V3Mn4Co (P4/mmm) was studied in r2SCAN, where its log moment slope with log volume equals 1.69 and its hydrostatic bulk modulus equals 115 GPa.
Within r2SCAN, MgCo2IrC (P4/mmm) is found to have a log moment slope with log volume of 1.50 and a hydrostatic bulk modulus of 186 GPa.
Sc₃ZrSn (P2₁/m) was studied in r2SCAN, where its log moment slope with log volume equals 1.02 and its hydrostatic bulk modulus equals 75.6 GPa.
BiMnSe₃ (P2₁/m) was studied in r2SCAN+rVV10, where its log moment slope with log volume equals 0.34 and its hydrostatic bulk modulus equals 42.3 GPa.
GdRuGe (Pnma) was studied in r2SCAN, where its log moment slope with log volume equals 0.08 and its hydrostatic bulk modulus equals 126 GPa.
Within r2SCAN, CrSiPO (P4/nmm) is found to have a log moment slope with log volume of 0.35 and a hydrostatic bulk modulus of 52.8 GPa.
Ni₆AuZnN₂ (Fm-3m) was studied in r2SCAN, where its log moment slope with log volume equals 8.81 and its hydrostatic bulk modulus equals 221 GPa.
Within r2SCAN, La₆MgIn (P4/mmm) is found to have a log moment slope with log volume of 3.99 and a hydrostatic bulk modulus of 30.1 GPa.